r2SCAN on HSE06 geometries gives a tin–tungsten defect pair ($\mathrm{Sn_{Hf}}$–$\mathrm{W_{Hf}}$) in baddeleyite-type hafnium oxide (charge +1, spin 1/2, about C1 symmetry, nucleus: Hf with 7 O at 2.03 to 2.24 Å, 3.29 Å from the atom with the most spin) (remark: hardly checked against measurements for such a metal; the isotropic part lacks core polarization) an isotropic hyperfine coupling constant of ¹⁷⁷Hf of 6.00 MHz and an axial part (A∥ − A$_{iso}$)/2 of the ¹⁷⁷Hf hyperfine tensor of 0.33 MHz.